First-principles data

r2SCAN molecular dynamics predicts that one impact of a neutral 50 eV Ar atom on rearranged form of amorphous Si3N4 with NH2 and NH (incident along the normal, on a line that passes 1.32 Å from N 3.1 Å below the top and 1.86 Å from N 2.8 Å below the top, slab at 0 K, depths below the host's highest atom, negative above it) (remark: one trajectory, not a mean; a learned potential made the glass) has a substrate kinetic energy Ek at 25.9 fs of 11.01 eV, a substrate kinetic energy Ek at 32.7 fs of 22.85 eV, a substrate kinetic energy Ek at 60.8 fs of 14.24 eV, a substrate kinetic energy Ek at 107.5 fs of 12.67 eV, a substrate kinetic energy Ek at 176.9 fs of 11.13 eV and a substrate kinetic energy Ek at 219.8 fs of 10.74 eV.

r2SCAN molecular dynamics predicts that one impact of a neutral 25 eV Ne atom on clean Mo(110) surface (normally incident, aimed 0.87 Å from a top-layer Mo atom and 0.84 Å from one 2.1 Å deep, substrate temperature 0 K, depths relative to the highest substrate atom, negative above it) (remark: one trajectory, not a mean) has a substrate kinetic energy Ek at 0.8 fs of 0.00 eV, a substrate kinetic energy Ek at 5 fs of 0.00 eV, a substrate kinetic energy Ek at 9.3 fs of 0.00 eV, a substrate kinetic energy Ek at 13.5 fs of 0.01 eV, a substrate kinetic energy Ek at 19.6 fs of 2.00 eV and a substrate kinetic energy Ek at 27 fs of 7.16 eV.

r2SCAN molecular dynamics gives one impact of a neutral 25 eV Ar atom on α-cristobalite SiO2 (101) with 4.9 Q3 silanols/nm², after 2.5 HCl/nm² was added (incident along the normal, aimed at a point 0.1 Å from the highest Si atom, on a line that passes 1.16 Å from H 0.5 Å above the top and 0.81 Å from O 0.1 Å below the top, slab at 0 K, depths below the host's highest atom, negative above it) (remark: the total energy wasn't well conserved; one trajectory, not a mean) a substrate kinetic energy Ek at 34.6 fs of 11.01 eV, a substrate kinetic energy Ek at 44.6 fs of 10.40 eV, a substrate kinetic energy Ek at 97.8 fs of 7.65 eV, a substrate kinetic energy Ek at 158 fs of 8.59 eV, a substrate kinetic energy Ek at 242.2 fs of 6.52 eV and a substrate kinetic energy Ek at 305.1 fs of 6.04 eV.